First-principles data

With r²SCAN, we obtain for Ni₄Cu₃Si (I4/mmm) a mean formation energy of a set of vacancies of 1.02 eV.

With r²SCAN, we obtain for CaZnBi₂ (P4/nmm) a mean formation energy of a set of vacancies of 0.46 eV.